crystal; system; theory; adhesion energy between the two layers [J/m²]
SnS₂; atomically thin sheet, two layers, turned 180°, S over S; PBE+D3(BJ); 0.184